{"formula": "RaLuF5", "sg": "C2/c", "xc": "r²SCAN", "electron mass (at 11° from [10−1]) [m_e]": 0.45, "electron mass (along b) [m_e]": 0.46, "electron mass (at 5° from [101]) [m_e]": 0.48}
{"formula": "Ca3AgGa", "sg": "Cmcm", "xc": "r²SCAN", "electrons per atom (filled shells, Ag 4d)": 9.9, "band centre from the Fermi level (filled shells, Ag 4d) [eV]": -4.87, "electrons per atom (filled shells, Ga 4s)": 1.7, "band centre from the Fermi level (filled shells, Ga 4s) [eV]": -5.75, "electrons per atom (filled shells, Ga 4p)": 3.4, "band centre from the Fermi level (filled shells, Ga 4p) [eV]": -1.18}